First-principles data

BaCaZn2Pb2 (P-3m1)
functional: LAK
N(E) within ~0.2 eV of EF: 0.145 states/eV per atom

tetragonal BaZnGaSi₂ (I4̄m2)
functional: hybrid DFT (HSE06)
N(E) within ~0.2 eV of EF: 0.167 states/eV per atom

tetragonal SrRuP (P4/nmm)
functional: DFT (LDA)
N(E) within ~0.2 eV of EF: 0.555 states/eV per atom

monoclinic CuPt₂Si (C2/m)
functional: DFT-PBEsol
N(E) within ~0.2 eV of EF: 0.271 states/eV per atom

tetragonal V₂Ir₃Si (P4/mmm)
functional: DFT (LDA)
N(E) within ~0.2 eV of EF: 0.683 states/eV per atom

BaCa4Cd (P4/mmm), +3% biaxial strain in the (001) plane
functional: DFT-PBEsol
N(E) within ~0.2 eV of EF: 1.085 states/eV per atom
average in-plane stress (tensile positive): 0.744 GPa

cubic NbCu₅ (F4̄3m), with the lattice vectors of ZrCu₅
functional: DFT (LDA)
N(E) within ~0.2 eV of EF: 0.496 states/eV per atom

monoclinic IrAgCu₃ (Cm), ε_biax = +2.4% in the (001) plane
functional: SOGGA11
N(E) within ~0.2 eV of EF: 0.612 states/eV per atom
energy difference ΔE with respect to the unstrained lattice: 13.72 meV per atom
average in-plane stress (tensile positive): 6.790 GPa